DFT results

Ge(C₆H₄O₂)(OH)₄²⁻ (aq), octahedral, singlet, ligand bound by 2 phenolic O; ligand, in any protonation state: catecholate; ωB97M-V/SMD//B3LYP-D4 with no outer waters; intrinsic atomic orbital (IAO) charge of the Ge atom 1.64 e; intrinsic atomic orbital charge on the catecholate ligand -1.30 e; mean IAO partial charge on the OH ligands -0.58 e; IAO charge on the most positive H 0.378 e
aqueous [Ge(H2PO4)2(OH)2(H2O)], trigonal bipyramidal, singlet, ligand bound by 2 phosphoryl O, protonated at phosphoryl O ×4; ligand, in any protonation state: phosphate; ωB97M-V/SMD//B3LYP-D4 with no outer waters; intrinsic atomic orbital (IAO) charge of the Ge atom 1.76 e; average IAO charge per H₂PO₄ ligand -0.56 e; mean IAO partial charge on the OH ligands -0.43 e; net IAO charge on the coordinated water molecule 0.23 e; IAO charge on the most positive H 0.452 e
[Ge(C₂O₄)(OH)₂(H₂O)₂]⁰(aq), octahedral, singlet, ligand bound by 2 carboxyl O; ligand, in any protonation state: oxalate; ωB97M-V/SMD//B3LYP-D4 with no outer waters; intrinsic atomic orbital (IAO) charge of the Ge atom 1.72 e; intrinsic atomic orbital charge on the oxalate ligand -1.26 e; mean IAO partial charge on the OH ligands -0.48 e; mean q_IAO per H₂O ligand 0.24 e; IAO charge on the most positive H 0.456 e
GeF₃(OH)₃²⁻ (aq), S = 0 state in an octahedral environment; ωB97M-V/SMD//B3LYP-D4 with no outer waters; intrinsic atomic orbital (IAO) charge of the Ge atom 1.76 e; average intrinsic atomic orbital (IAO) charge per F ligand -0.68 e; mean IAO partial charge on the OH ligands -0.57 e; IAO charge on the most positive H 0.379 e